{"formula": "FePt3", "sg": "I4/mmm", "case": "neutral Fe vacancy, 32-atom cell", "xc": "DFT (PBEsol)", "density of states within about 0.4 eV of the Fermi energy [states/eV per atom]": 1.116, "spin polarization P close to the Fermi level [%]": -11.15, "total spin magnetic moment of the cell [Bohr magnetons]": 25.87, "largest on-site spin moment [Bohr magnetons]": 3.079}
{"formula": "A15 Mo3Ge", "xc": "DFT-LDA", "density of states within about 0.4 eV of the Fermi energy [states/eV per atom]": 0.513}